Within r2SCAN, a (100)-oriented surface of Zn2CdSeTe2 [#119] (8.6 Å thick film) is found to have an electron affinity of 3.69 eV. Within r2SCAN, the (010) surface of AuGaTe3 [P-1] (6.4 Å film) is found to have an electron affinity of 4.24 eV. A (010)-oriented surface of Zn2MgO3 [#31] (9.6 Å thick film) was studied in HSE06, where its electron affinity equals 3.03 eV. Within HSE06@PBE, an atomically thin sheet of As2Se3 [#12] (2-layer) is found to have an electron affinity of 4.21 eV. Within HSE06, an atomically thin sheet of PbIn2F4 [#139] (2-layer) is found to have an electron affinity of 3.24 eV. The (100) surface of Cd2HgSe2Te [Imm2] (11.0 Å film) was studied in HSE12+SOC, where its electron affinity equals 4.12 eV. Within MS-B86bl, a (100)-oriented surface of HgCd2Te3 [#44] (9.2 Å thick film) is found to have an electron affinity of 3.86 eV. Within PBEsol, the (010) surface of CsNa2H3 [Immm] (9.5 Å film) is found to have an electron affinity of 0.80 eV. Within PBEsol, a (100)-oriented surface of Si3Ge2Sn [#119] (4.0 Å thick hydrogen-passivated film) is found to have an electron affinity of 3.29 eV. Within HISS, an atomically thin sheet of CrCu2Se4 is found to have an electron affinity of 4.37 eV. Within HISS, a (001)-oriented surface of CsBr3 [#62] (14.3 Å thick film) is found to have an electron affinity of 3.56 eV. A film with its surfaces parallel to the (11-20) planes of ZnKP (approximately 8 Å thick, with Na on the outermost K sites) was studied in N12-SX, where its electron affinity equals 2.58 eV.